Calculated properties

Formula	Space group	System	Theory	Result
monoclinic Zr₃HfMg₂N₆	C2/m	-	GGA-PBEsol	calculated E_gap 0.0 eV
(201) monoclinic V₂U₂C₃ surface	C2/m	-	r²SCAN	E_vac − EF 3.7 eV
Na2InHf2N4H	R-3m	temperature: 300	Boltzmann equation in PET-MAD, on a structure that the potential relaxed and DFT didn't	average phonon thermal conductivity at 300 K from Boltzmann transport with an ML potential 9.65 W m⁻¹ K⁻¹; phonon thermal conductivity in the direction of highest conductivity at 300 K from Boltzmann transport calculations with an ML potential 13.44 W m⁻¹ K⁻¹; MLIP-BTE phonon thermal conductivity at 300 K, minimised over all directions 2.08 W m⁻¹ K⁻¹; max-to-min anisotropy ratio of the phonon thermal conductivity at 300 K from BTE calculations with a machine-learned force field 6.48; κL,avg (300 K, isotopically pure, BTE, MLIP) 9.70 W m⁻¹ K⁻¹; MLIP-BTE average phonon linewidth normalized by frequency at 300 K 2.15 %
hexagonal Be₉O₆N₂	P6₃/mmc	-	r²SCAN	magnetization M 0.0 μB per atom